Relaxed structures from a DFT study of the gas-phase ligand exchange Ta(CH3)3Br2 + Al(CH3)3 → Ta(CH3)4Br + Al(CH3)2Br

They can include metastable forms and fragments. Learned potentials proposed many of the starting structures.

A free molecule (1 Br, 4 C, 12 H and 1 Ta atoms, singlet), relaxed in ωB97X-D3(BJ):
18
pbc="F F F"
Ta 0.312 0.357 0.266
Br 1.528 2.198 1.482
C -0.906 -1.109 -0.806
H -1.913 -0.724 -1.039
H -0.43 -1.394 -1.761
H -1.033 -2.031 -0.21
C -1.208 0.223 1.771
H -1.385 -0.832 2.039
H -2.151 0.629 1.363
H -0.948 0.786 2.679
C -0.011 1.582 -1.463
H 0.623 2.481 -1.462
H -1.069 1.901 -1.464
H 0.168 1.013 -2.39
C 1.897 -1.071 0.257
H 1.565 -2.007 0.741
H 2.174 -1.308 -0.786
H 2.788 -0.695 0.784

The products' complex (1 Al, 2 Br, 6 C, 18 H and 1 Ta atoms, singlet), relaxed in ωB97X-D3(BJ):
28
pbc="F F F"
Ta -0.232 -1.183 -0.137
Br -1.116 0.977 1.321
Br 0.753 0.939 -1.578
C 0.342 -3.22 0.298
H 0.357 -3.375 1.389
H -0.35 -3.949 -0.147
H 1.355 -3.419 -0.089
C -0.309 -1.862 -2.182
H -0.898 -1.152 -2.788
H -0.81 -2.843 -2.214
H 0.684 -1.962 -2.652
C -2.168 -1.796 0.587
H -2.242 -1.868 1.684
H -2.409 -2.779 0.152
H -2.926 -1.07 0.244
Al 0.148 2.622 0.065
C 1.566 -0.854 1.027
H 1.458 -1.308 2.026
H 1.799 0.211 1.16
H 2.42 -1.329 0.516
C -1.122 3.837 -0.764
H -1.932 3.295 -1.28
H -0.628 4.485 -1.509
H -1.589 4.499 -0.015
C 1.72 3.176 1.067
H 2.386 3.788 0.433
H 2.316 2.337 1.457
H 1.428 3.802 1.929

The products' complex (1 Al, 2 Br, 6 C, 18 H and 1 Ta atoms, singlet), relaxed in ωB97X-D3(BJ):
28
pbc="F F F"
Ta 0.541 1.484 0.088
Br -1.47 0.409 1.364
Br 2.351 2.762 -0.943
C -0.617 1.467 -1.737
H -0.026 1.352 -2.657
H -1.456 0.759 -1.768
H -1.029 2.496 -1.722
C -0.138 3.174 1.254
H 0.477 4.067 1.063
H -0.094 2.947 2.333
H -1.187 3.418 1.017
C 1.912 0.364 1.328
H 2.13 1.118 2.113
H 1.503 -0.531 1.814
H 2.861 0.098 0.843
Al -0.67 -1.494 0.014
C 0.929 -0.812 -1.059
H 0.518 -1.121 -2.037
H 1.611 0.013 -1.327
H 1.619 -1.599 -0.705
C -2.171 -1.94 -1.16
H -3.021 -2.315 -0.565
H -1.886 -2.753 -1.853
H -2.549 -1.109 -1.777
C -0.11 -2.839 1.323
H 0.65 -2.503 2.047
H -0.98 -3.191 1.904
H 0.304 -3.724 0.807
